We ran r²SCAN on a Zn atom (bonded to 5 O; 3.72 Å from the defect) at an O vacancy (charge +2; the missing O was bonded to 3 In and 1 Zn; nearest metals In at 2.0 Å, Zn at 2.2 Å, In at 2.4 Å, In at 2.5 Å and In at 3.5 Å) in amorphous In-Zn mixed oxide with a molar In-to-Zn ratio of 1:1 (remark: not checked against measurements; a learned potential made the glass; without the cell's charged background, about 0.2 eV higher per unit of positive charge; with the core hole its sign may differ) and found that its initial-state contribution to the Zn 1s binding energy shift from the average over Zn atoms in the defect-free film is 0.28 eV and its Zn 1s binding energy shift without final-state effects, relative to the same atom in the absence of the defect is -0.05 eV.
When a Zn atom (bonded to 4 O; 3.10 Å from the defect) at an O vacancy with two H 2.7 and 4.2 Å away (charge +2; as one H on metal and a hydroxyl; the missing O was bonded to 3 Ga; the metals nearest to the vacant site are Ga at 2.0 Å, Ga at 2.1 Å, Ga at 2.4 Å, Ga at 2.8 Å and Ga at 3.4 Å) in amorphous Ga-Zn mixed oxide with a molar Ga-to-Zn ratio of 5:1 is calculated with r²SCAN (remark: not checked against measurements; a learned potential made the glass; without the cell's charged background, about 0.2 eV higher per unit of positive charge; with the core hole its sign may differ), the initial-state contribution to the Zn 1s binding energy shift from the average over Zn atoms in the defect-free film is -0.07 eV and the Zn 1s binding energy shift without final-state effects, relative to the same atom in the absence of the defect is -0.22 eV.
When a Zn atom (bonded to 5 O; 3.99 Å from the defect) at an O vacancy (charge +2; the missing O was bonded to 3 Zn; nearest metals Zn at 2.1 Å, Zn at 2.2 Å, Zn at 2.8 Å, Zn at 2.8 Å and Zn at 3.2 Å) in amorphous In-Zn oxide (In:Zn = 1:2) is calculated with r²SCAN (remark: not checked against measurements; a learned potential made the glass; without the cell's charged background, about 0.2 eV higher per unit of positive charge; with the core hole its sign may differ), the initial-state contribution to the Zn 1s binding energy shift from the average over Zn atoms in the defect-free film is -0.14 eV and the Zn 1s binding energy shift without final-state effects, relative to the same atom in the absence of the defect is -0.10 eV.
We ran r²SCAN on a Zn atom (bonded to 4 O; 3.55 Å from the defect) at an O vacancy with one H 3.4 Å away (charge -1; as H on metal; the missing O was bonded to 4 Zn; the metals nearest to the vacant site are In at 1.8 Å, Zn at 1.9 Å, Zn at 1.9 Å, Zn at 2.7 Å and Zn at 3.1 Å) in amorphous In-Zn oxide (In:Zn = 1:3) (remark: not checked against measurements; a learned potential made the glass; it may ionize in a larger cell; metals trap two of the electrons, and in HSE06 such forms are almost never as stable as charge +1; without the cell's charged background, about 0.2 eV higher per unit of positive charge; with the core hole its sign may differ) and found that its initial-state contribution to the Zn 1s binding energy shift from the average over Zn atoms in the defect-free film is 0.18 eV and its Zn 1s binding energy shift without final-state effects, relative to the same atom in the absence of the defect is 0.01 eV.
We ran r²SCAN on a Zn atom (bonded to 4 O; 3.65 Å from the defect) at an O vacancy holding two H (charge +2; as one H on metal and a hydroxyl; the missing O was bonded to 1 In, 1 Ga and 1 Zn; nearest metals Ga at 2.1 Å, Zn at 2.2 Å, In at 2.7 Å, Ga at 2.8 Å and Zn at 3.1 Å) in a-InGaZnO (In:Ga:Zn = 1:4:1) (remark: not checked against measurements; a learned potential made the glass; without the cell's charged background, about 0.2 eV higher per unit of positive charge; with the core hole its sign may differ) and found that its initial-state contribution to the Zn 1s binding energy shift from the average over Zn atoms in the defect-free film is 0.08 eV and its Zn 1s binding energy shift without final-state effects, relative to the same atom in the absence of the defect is 0.14 eV.
We ran r²SCAN on a Zn atom (bonded to 4 O; 2.92 Å from the defect) at an O vacancy (charge +2; the missing O was bonded to 1 Ga and 3 Zn; nearest metals Ga at 2.1 Å, Zn at 2.7 Å, Zn at 2.8 Å, Zn at 2.9 Å and Ga at 3.2 Å) in amorphous Ga-Zn oxide (Ga:Zn = 1:1) (remark: not checked against measurements; a learned potential made the glass; includes a lasting rearrangement of the glass; without the cell's charged background, about 0.2 eV higher per unit of positive charge; with the core hole its sign may differ) and found that its initial-state contribution to the Zn 1s binding energy shift from the average over Zn atoms in the defect-free film is 0.20 eV and its Zn 1s binding energy shift without final-state effects, relative to the same atom in the absence of the defect is 0.16 eV.
We ran r²SCAN on a Zn atom (bonded to 4 O; 3.64 Å from the defect) at an O vacancy (charge +2; the missing O was bonded to 2 In, 1 Ga and 1 Zn; nearest metals In at 2.0 Å, Ga at 2.1 Å, In at 2.6 Å, Zn at 2.8 Å and Zn at 3.2 Å) in a-InGaZnO (In:Ga:Zn = 3:1:2) (remark: not checked against measurements; a learned potential made the glass; includes a lasting rearrangement of the glass; without the cell's charged background, about 0.2 eV higher per unit of positive charge; with the core hole its sign may differ) and found that its initial-state contribution to the Zn 1s binding energy shift from the average over Zn atoms in the defect-free film is 0.19 eV and its Zn 1s binding energy shift without final-state effects, relative to the same atom in the absence of the defect is -0.16 eV.
We ran r²SCAN on a Zn atom (bonded to 3 O and 1 H; to 4 O without the defect; 1.68 Å from the defect) at an O vacancy holding one H (charge +1; as H on metal; the missing O was bonded to 1 Ga and 2 Zn; nearest metals Zn at 1.7 Å, Zn at 1.8 Å, Ga at 2.9 Å, Zn at 3.0 Å and Zn at 3.5 Å) in amorphous Ga-Zn mixed oxide with a molar Ga-to-Zn ratio of 1:5 (remark: not checked against measurements; a learned potential made the glass; without the cell's charged background, about 0.2 eV higher per unit of positive charge; with the core hole its sign may differ) and found that its initial-state contribution to the Zn 1s binding energy shift from the average over Zn atoms in the defect-free film is 0.76 eV and its Zn 1s binding energy shift without final-state effects, relative to the same atom in the absence of the defect is 0.31 eV.
When a Zn atom (bonded to 4 O; 3.81 Å from the defect) at interstitial H (charge -1; as H on metal; nearest metals In at 1.9 Å, In at 1.9 Å, Ga at 3.2 Å, Ga at 3.3 Å and Ga at 3.3 Å) in amorphous In-Ga-Zn oxide (In:Ga:Zn = 3:1:1) is calculated with r²SCAN (remark: not checked against measurements; a learned potential made the glass; usually not the lowest form at this charge; without the cell's charged background, about 0.2 eV higher per unit of positive charge; with the core hole its sign may differ), the initial-state contribution to the Zn 1s binding energy shift from the average over Zn atoms in the defect-free film is 0.43 eV and the Zn 1s binding energy shift without final-state effects, relative to the same atom in the absence of the defect is 0.01 eV.
We ran r²SCAN on a Zn atom (bonded to 4 O; 3.47 Å from the defect) at interstitial H (charge -1; as H on metal; nearest metals Zn at 1.7 Å, In at 1.9 Å, In at 2.8 Å, Zn at 2.8 Å and Zn at 2.9 Å) in amorphous In-Zn mixed oxide with a molar In-to-Zn ratio of 1:5 (remark: not checked against measurements; a learned potential made the glass; usually not the lowest form at this charge; without the cell's charged background, about 0.2 eV higher per unit of positive charge; with the core hole its sign may differ) and found that its initial-state contribution to the Zn 1s binding energy shift from the average over Zn atoms in the defect-free film is 0.13 eV and its Zn 1s binding energy shift without final-state effects, relative to the same atom in the absence of the defect is -0.11 eV.
We ran r²SCAN on a Zn atom (bonded to 3 O and 1 H; to 4 O without the defect; 1.76 Å from the defect) at interstitial H (charge -1; as H on metal; nearest metals Zn at 1.7 Å, Zn at 1.8 Å, Zn at 2.7 Å, Zn at 3.0 Å and Zn at 3.3 Å) in amorphous Ga-Zn oxide (Ga:Zn = 1:2) (remark: not checked against measurements; a learned potential made the glass; usually not the lowest form at this charge; includes a lasting rearrangement of the glass; without the cell's charged background, about 0.2 eV higher per unit of positive charge; with the core hole its sign may differ) and found that its initial-state contribution to the Zn 1s binding energy shift from the average over Zn atoms in the defect-free film is 0.03 eV and its Zn 1s binding energy shift without final-state effects, relative to the same atom in the absence of the defect is 0.19 eV.
When a Zn atom (with a share of the trapped electrons; neighbours O at 1.95, 1.96 and 2.04 Å; nearest metal Ga at 2.33 Å; 3.9 Å from the defect) at interstitial H (charge -1; as a hydroxyl; nearest metals Zn at 2.3 Å, Ga at 2.4 Å, Zn at 2.9 Å, Ga at 2.9 Å and Ga at 3.1 Å) in amorphous Ga-Zn mixed oxide with a molar Ga-to-Zn ratio of 2:1 is calculated with r²SCAN (remark: not checked against measurements; a learned potential made the glass; metals trap two of the electrons; includes a lasting rearrangement of the glass; without the cell's charged background, about 0.2 eV higher per unit of positive charge; with the core hole its sign may differ), the initial-state contribution to the Zn 1s binding energy shift from the average over Zn atoms in the defect-free film is -0.08 eV and the Zn 1s binding energy shift without final-state effects, relative to the same atom in the absence of the defect is 0.20 eV.